free-standing HfO2 slab (parent phase: polar orthorhombic Pca21, orientation: (111), cation layers: 6), silicon substituted for hafnium in the surface cation layer on the negative polar side, 1 per 90 Å² (1×2) cell, each cell with 2 OH⁻ added on the positive side and 2 H⁺ on the negative, polar axis along c / r2SCAN on r2SCAN+rVV10 geometries (remark: the same calculation in r2SCAN+rVV10 missed its lab check) / segregation energy from the film's middle (negative if favorable): -1.487 eV per Si